Calculated properties

Compound; Symmetry; Functional; Remark; Result
TiVB6; Cm; HSE06; -; volume 7.9 Å³/atom
Ba2Hf13O22; Cmce; LDA; -; density of states within about 0.4 eV of the Fermi level 0.284 states/eV per atom
Ga3N2P2Sb; P3m1, trigonal; HSE06; doubtful: it includes the strain energy of another functional's geometry; formation energy 0.04 eV/atom
BaBiK; P-62m, hexagonal; AM05; -; bulk modulus 22 GPa